Simulation summary

PET-OMat-S (machine-learned potential) gives MoRePAs<sub>3</sub> (space group Cm, No. 8) a shear modulus (VRH average) of 64.93 GPa, an E<sub>Hill</sub> of 168.4 GPa, a ν<sub>H</sub> of 0.297, a longitudinal wave velocity of the polycrystalline aggregate of 4.978 km s⁻¹, a shear sound speed (polycrystalline) of 2.674 km s⁻¹ and a Θ<sub>D</sub> (elastic) of 349.9 K.
MACE-MPA-0 (machine-learned potential) predicts that CdCu<sub>2</sub>GeSeS<sub>3</sub> (space group P1, No. 1) (P1 configuration, 50% heteroatomic pairs) has a shear modulus (VRH average) of 22.05 GPa, an E<sub>Hill</sub> of 58.90 GPa, a max. Γ phonon freq. (computed cell) of 328.3 cm⁻¹, an energy difference ΔE with respect to the Cm arrangement having 67% dissimilar-atom pairs of 14.67 meV/atom, a ν<sub>H</sub> of 0.336 and a longitudinal wave velocity of the polycrystalline aggregate of 4.328 km s⁻¹.
MACE-MPA-0 (machine-learned potential) gives NbSrAsO<sub>2</sub> (space group P4/mmm, No. 123) a shear modulus (VRH average) of 51.09 GPa, an E<sub>Hill</sub> of 134.4 GPa, a C11 of 245.2 GPa, a C12 of 120.5 GPa, a C13 of 45.73 GPa and a C33 of 202.8 GPa.
SevenNet-l3i5 (machine-learned potential) gives Ga<sub>6</sub>InSb<sub>3</sub>As<sub>4</sub> (space group R3m, No. 160) a shear modulus (VRH average) of 21.38 GPa, an E<sub>Hill</sub> of 55.46 GPa, a C11 of 75.65 GPa, a C12 of 30.50 GPa, a C13 of 28.81 GPa and a C33 of 82.38 GPa.
MACE-MPA-0 (machine-learned potential) gives Cd3HgS2Te2 (space group Pm) a shear modulus (VRH average) of 13.55 GPa, an E<sub>Hill</sub> of 36.49 GPa, a ν<sub>H</sub> of 0.346, a longitudinal wave velocity of the polycrystalline aggregate of 3.191 km s⁻¹, a shear sound speed (polycrystalline) of 1.548 km s⁻¹ and a Θ<sub>D</sub> (elastic) of 164.1 K.
DFT-r2SCAN gives Co5Al3 (space group P3m1) (remark: doubtful) a shear modulus (VRH average) of 53.89 GPa, an E<sub>Hill</sub> of 144.8 GPa, a C11 of 227.2 GPa, a C12 of 155.3 GPa, a C13 of 77.05 GPa and a C33 of 314.6 GPa.
SevenNet-0 (machine-learned potential) predicts that TiSnF<sub>6</sub> (space group Fm-3m, No. 225) has a shear modulus (VRH average) of 10.93 GPa, an E<sub>Hill</sub> of 30.27 GPa, a C11 of 99.92 GPa, a C12 of 15.56 GPa, a C44 of 2.26 GPa and a ν<sub>H</sub> of 0.385.
DFT-r2SCAN gives NiF<sub>3</sub> (space group Pm-3m, No. 221) (fixed TiF<sub>3</sub> cell) (remark: doubtful: a control may not isolate what it is meant to, or may not be quite as described) a shear modulus (VRH average) of 39.48 GPa, an E<sub>Hill</sub> of 81.28 GPa, a C11 of 109.7 GPa, a C12 of -11.67 GPa and a C44 of 29.41 GPa.
PET-MAD-S 1.6 (machine-learned potential) gives Nb<sub>2</sub>TiZr<sub>3</sub>Ge<sub>4</sub> (space group Amm2, No. 38) a shear modulus (VRH average) of 82.24 GPa, an E<sub>Hill</sub> of 202.5 GPa, a ν<sub>H</sub> of 0.231, a longitudinal wave velocity of the polycrystalline aggregate of 5.647 km s⁻¹, a shear sound speed (polycrystalline) of 3.340 km s⁻¹ and a Θ<sub>D</sub> (elastic) of 420.5 K.
MACE-MPA-0 (machine-learned potential) predicts that Mo2CrTaN4 (space group P-3m1) has a shear modulus (VRH average) of 165.2 GPa, an E<sub>Hill</sub> of 435.1 GPa, a C11 of 613.3 GPa, a C12 of 275.2 GPa, a C13 of 275.5 GPa and a C33 of 687.6 GPa.
DFT (LDA) gives Sb<sub>2</sub>SSe<sub>2</sub> (space group P-3m1, No. 164) a shear modulus (VRH average) of 21.45 GPa, an E<sub>Hill</sub> of 55.99 GPa, a C11 of 94.05 GPa, a C12 of 34.59 GPa, a C13 of 30.22 GPa and a C33 of 62.14 GPa.
MACE-MPA-0 (machine-learned potential) predicts that Nb3SnGe5 (space group C2) has a shear modulus (VRH average) of 95.95 GPa, an E<sub>Hill</sub> of 244.2 GPa, a ν<sub>H</sub> of 0.273, a longitudinal wave velocity of the polycrystalline aggregate of 6.102 km s⁻¹, a shear sound speed (polycrystalline) of 3.412 km s⁻¹ and a Θ<sub>D</sub> (elastic) of 439.5 K.
PET-MAD-S 1.6 (machine-learned potential) predicts that Mg2PbF6 (space group P-31m) has a shear modulus (VRH average) of 38.25 GPa, an E<sub>Hill</sub> of 98.03 GPa, a C11 of 120.1 GPa, a C12 of 55.12 GPa, a C13 of 48.10 GPa and a C33 of 130.0 GPa.
MACE-MPA-0 (machine-learned potential) predicts that VGaO<sub>4</sub> (space group Cmcm, No. 63) has a shear modulus (VRH average) of 50.28 GPa, an E<sub>Hill</sub> of 126.6 GPa, a ν<sub>H</sub> of 0.259, a longitudinal wave velocity of the polycrystalline aggregate of 6.094 km s⁻¹, a shear sound speed (polycrystalline) of 3.477 km s⁻¹ and a Θ<sub>D</sub> (elastic) of 498.5 K.
EAM (force field) predicts that MoTa<sub>11</sub> (space group Cmmm, No. 65) has a shear modulus (VRH average) of 70.97 GPa, an E<sub>Hill</sub> of 190.1 GPa, a ν<sub>H</sub> of 0.339, a longitudinal wave velocity of the polycrystalline aggregate of 4.238 km s⁻¹, a shear sound speed (polycrystalline) of 2.090 km s⁻¹ and a Θ<sub>D</sub> (elastic) of 267.7 K.
MACE-MPA-0 (machine-learned potential) gives Ni<sub>9</sub>PtPd<sub>2</sub> (space group P4/mmm, No. 123) a shear modulus (VRH average) of 90.50 GPa, an E<sub>Hill</sub> of 235.9 GPa, a C11 of 275.3 GPa, a C12 of 161.9 GPa, a C13 of 162.0 GPa and a C33 of 275.5 GPa.